DFT results

According to PBE, orthorhombic Ba3HfO9Ti2 [Pmm2, orthorhombic] (uniaxial strain ∥ [010]: +0.8%) (remark: doubtful) has a hole mass (harmonic mean over directions) of 1.325 m_e.
At the PBE level, tetragonal MoO12W3 [P4mm, tetragonal] (pressurized to 12 GPa) (remark: doubtful) shows a hole mass (harmonic mean over directions) of 1.595 m_e.
At the GLLB-SC level, β-quartz O2Si ((10-10) plane strained biaxially by +1.6%) (remark: doubtful) shows a hole mass (harmonic mean over directions) of 4.037 m_e.
According to PBE, monoclinic GeN8Si5 [Pm, monoclinic] ((001) plane strained biaxially by +1.5%) has a hole mass (harmonic mean over directions) of 1.078 m_e, an energy relative to the unstrained cell of 6.434 meV/atom and a mean in-plane stress, positive in tension of 6.237 GPa.
According to optB86b-vdW+U, MgZnO2 [P-3m1] (remark: doubtful) has a hole mass (harmonic mean over directions) of 1.632 m_e.
At the PBEsol level, wolframite-type MgO4W [P2/c, monoclinic] (+1.6% equibiaxial strain in (100), other strain components zero) (remark: doubtful) shows a hole mass (harmonic mean over directions) of 2.558 m_e.
At the GLLB-SC level, orthorhombic B3GaN2P2 [Pmm2, orthorhombic] (pressurized to 8 GPa) shows a hole mass (harmonic mean over directions) of 0.333 m_e.
At the GFN1-xTB (tight binding) level, a two-dimensional crystal of MoS2Se2W (in-plane εxx = εyy = +1.5%) shows a hole mass (harmonic mean over directions) of 1.394 m_e, an energy relative to the unstrained cell of 4.845 meV/atom and a mean in-plane stress, positive in tension of 1.621 N/m.